BaAu3Ge in No. 129 / r²SCAN / volume: 24 Å³ per atom
VNi2PdPt in No. 11 / r²SCAN / volume: 13 Å³ per atom
Cs3NpF6 in No. 12 / r²SCAN / volume: 25 Å³ per atom
SrMg2Au2 in No. 139 / r²SCAN / volume: 24 Å³ per atom
AgSbTe in No. 12 / r2SCAN+rVV10 / volume: 27 Å³ per atom
Mg2Ni5GaB2 in No. 127 / r²SCAN / volume: 11 Å³ per atom
Cs3FeBr5 in No. 140 / r2SCAN+U+rVV10 / volume: 38 Å³ per atom
(H3O)BePO4 in Pna21 / r²SCAN / volume: 9 Å³ per atom